Ru(Me-amd)2(CO)2 adsorbed on Ru(0001) precovered with 5.0 O per nm², 1.59 nm² cell, Me-amd: N,N'-dimethylacetamidinate; rev-vdW-DF2; shortest Ru-Ru bond length at the adsorbate/surface interface: 2.73 Å; d$_{min}$(N–Ru), adsorbate N to surface Ru: 2.15 Å; d$_{min}$(C–Ru), adsorbate C to surface Ru: 2.04 Å; d$_{min}$(O–Ru), adsorbate O to surface Ru: 2.17 Å; max. Ru-N bond length (adsorbate): 2.25 Å; max. C-N bond length (adsorbate): 1.48 Å